Calculated properties

1. a bilayer of GaSe-type GaInSe2 (Se-Ga-In-Se from the bottom) on ZrSe2 with its upper layer shifted 1/6 of the cell's long diagonal from AbC CbbC stacking, sites lettered from the bottom, anions in capitals, strained to a common lattice, AbC AccA is at 1/3: r2SCAN+rVV10 (remark: not checked against measurements) energy relative to AbC AccA stacking 49.10 meV per unit cell, interlayer distance between facing atomic planes 3.531 Å, electrostatic potential offset between vacuum plateaus (top minus bottom) -176.2 mV
2. bilayer of GaSe-type Ga2SSe (Se-Ga-Ga-S from the bottom) on HfS2 in AbC CbbC stacking, sites lettered from the bottom, anions in capitals, strained to a common lattice: r2SCAN+rVV10 (remark: not checked against measurements) energy relative to AbC AccA stacking 66.78 meV per unit cell, interlayer distance between facing atomic planes 3.739 Å, electrostatic potential offset between vacuum plateaus (top minus bottom) -109.5 mV
3. antiparallel bilayer of GaSe-type AlSe on HfSe2 midway between AbC AccA and AbC BaaB stacking, sites lettered from the bottom, anions in capitals, strained to a common lattice: optB86b-vdW (remark: not checked against measurements; sensitive to the choice of valence shells) energy relative to AbC AccA stacking 19.92 meV per unit cell, interlayer distance between facing atomic planes 3.281 Å
4. bilayer of GaSe-type GaInS2 (S-Ga-In-S from the bottom) on HfSe2 in AbC BaaB stacking, sites lettered from the bottom, anions in capitals, strained to a common lattice: HSE06-D3(BJ) on r2SCAN+rVV10 geometries (remark: not checked against measurements; sensitive to the layer spacing, which this method didn't relax) energy relative to AbC AccA stacking 12.71 meV per unit cell